First-principles data

Formula & Case & Method & Remark & Standard reduction potential E° versus the standard hydrogen electrode [V] \\
\hline
aqueous half-reaction [Ru(C3H4N2)(H2O)5]³⁺ + e⁻ ⇌ [Ru(C3H4N2)(H2O)5]²⁺ & ligand, in any protonation state: pyrazole & PBE0-D3(BJ)/SMD//B3LYP-D4 with no outer waters and a literature proton hydration energy & the same calculation in ωB97M-V/SMD missed its lab check; the method's mean absolute error on like measurements is 0.38 V & 0.72 \\
the aqueous half-reaction [RuF2(OH)3(H2O)]⁻ + e⁻ ⇌ [RuF2(OH)3(H2O)]²⁻ & - & PBE0-D3(BJ)/SMD//B3LYP-D4 with no outer waters and a literature proton hydration energy & the same calculation in ωB97M-V/SMD missed its lab check; the method's mean absolute error on like measurements is 0.38 V & -0.61 \\
aqueous half-reaction [CeF4(H2O)4] + e⁻ ⇌ [CeF4(H2O)4]⁻ & - & PBE0-D3(BJ)/SMD//B3LYP-D4 with 12 explicit outer waters & the method's mean absolute error on like measurements is 0.19 V & 1.01 \\
aqueous half-reaction [V(OH)(H2O)5]²⁺ + e⁻ ⇌ [V(OH)(H2O)5]⁺ & - & ωB97M-V/SMD//B3LYP-D4 with 12 explicit outer waters & the method's mean absolute error on like measurements is 0.19 V & -0.47 \\
aqueous half-reaction [CrF(H2O)5]²⁺ + e⁻ ⇌ [CrF(H2O)5]⁺ & - & ωB97M-V/SMD//B3LYP-D4 with 12 explicit outer waters & the method's mean absolute error on like measurements is 0.19 V & -0.46 \\
aqueous half-reaction [MoCl(OH)4(H2O)]⁻ + H⁺ + e⁻ ⇌ [MoCl(OH)3(H2O)2]⁻ & - & ωB97M-V/SMD//B3LYP-D4 with no outer waters & this method missed its lab check; the method's mean absolute error on like measurements is 0.49 V; a structure keeps a stray imaginary mode & -0.43 \\
the aqueous half-reaction [Fe(OH)3(H2O)3] + H⁺ + e⁻ ⇌ [Fe(OH)2(H2O)3] + H2O & - & ωB97M-V/C-PCM//B3LYP-D4 with no outer waters & the same calculation in ωB97M-V/SMD missed its lab check & 0.80 \\
aqueous half-reaction [Cu(NH2OH)2(H2O)4]²⁺ + e⁻ ⇌ [Cu(NH2OH)2]⁺ + 4 H2O & ligand, in any protonation state: hydroxylamine & PBE0-D3(BJ)/SMD//B3LYP-D4 with 12 explicit outer waters & the method's mean absolute error on like measurements is 0.19 V & 0.37 \\
aqueous half-reaction [MoO2(OH)2(H2O)] + e⁻ ⇌ [MoO(OH)4]⁻ & - & PBE0-D3(BJ)/SMD//B3LYP-D4 with no outer waters and a literature proton hydration energy & the same calculation in ωB97M-V/SMD missed its lab check; the method's mean absolute error on like measurements is 0.38 V & -0.18 \\
aqueous half-reaction [Ru(C2H3O2)(H2O)5]²⁺ + e⁻ ⇌ [Ru(C2H3O2)(H2O)5]⁺ & ligand, in any protonation state: acetate & ωB97M-V/C-PCM//B3LYP-D4 with no outer waters and a literature proton hydration energy & the same calculation in ωB97M-V/SMD missed its lab check & 1.03 \\
aqueous half-reaction [MoOF5(OH)]²⁻ + e⁻ ⇌ [MoOF5(OH)]³⁻ & - & ωB97M-V/C-PCM//B3LYP-D4 with no outer waters and a literature proton hydration energy & the same calculation in ωB97M-V/SMD missed its lab check & -1.10 \\
the aqueous half-reaction [VOF4(H2O)]⁻ + e⁻ ⇌ [VOF4]²⁻ + H2O & - & LC-ωPBE-D3(BJ)/SMD//B3LYP-D4 with no outer waters and a literature proton hydration energy & the same calculation in ωB97M-V/SMD missed its lab check; the method's mean absolute error on like measurements is 0.44 V & 0.69 \\